DFT results

Calculations on the gas-phase reaction InH2(OiPr) → InH2(OH) + propene with ωB97M(2)//PBE0-D3(BJ) (remark: not checked against measurements) yield a ΔH(298 K) of reaction of 59.3 kJ/mol.